Simulation summary

1. Na2HgO2 [I4/mmm], (001) plane strained biaxially by -4.5%: PBEsol (remark: doubtful) hole mass (harmonic mean over directions) 1.800 m_e
2. GaAl3As4 [P3m1]: PBE hole mass (harmonic mean over directions) 0.189 m_e
3. Li2InGaTe4 [I-4]: LDA hole mass (harmonic mean over directions) 0.351 m_e, shear modulus (Hill average) 12.15 GPa, Young's modulus (Hill average) 32.22 GPa, highest zone-centre vibration of the computed cell 354.7 cm⁻¹, energy of mixing from LiGaTe2 and LiInTe2 in the I-42d structure 1.061 meV/atom, Poisson's ratio (Hill average) 0.326
4. Mg2TiSiO6 [R3]: LDA (remark: doubtful) hole mass (harmonic mean over directions) 1.571 m_e